DFT results

Within r²SCAN+rVV10 with HSE06 band edges, F on Te's site in TlBiTe2 (space group R-3m) (in the growth that favours it most) (remark: further charges may be stable) is found to have an energy of defect formation with the Fermi level at the gap centre of 0.84 eV.
Er on Pd's site in PdSe2O5 (space group C2/c) (in equilibrium with the phases into which the crystal would decompose) was studied in r²SCAN+rVV10 with HSE06 band edges (remark: further charges may be stable), where its energy of defect formation with the Fermi level at the gap centre equals 1.80 eV.